Computed values

With r2SCAN+rVV10, we obtain for RbSrSbCl6 [P312] a hole effective mass m_h* in the (001) plane of 14 m_0 and a hole effective mass along [001] of 5.1 m_0.